DFT results

Q: What does DD-PBE0 on HSE06 geometries give for the (Va_As–H_i) defect complex in zinc-blende GaAs (charge -1, spin 1/2, about C1 symmetry, nucleus: As with 4 Ga at 2.44 to 2.49 Å, 2.49 Å from the atom with the most spin) (remark: this charge is never the stable one)?
A: The quadrupole coupling constant e²qQ/h of ⁷⁵As is -21.4 MHz and the Voronoi spin population of the atom is 0.076 electrons.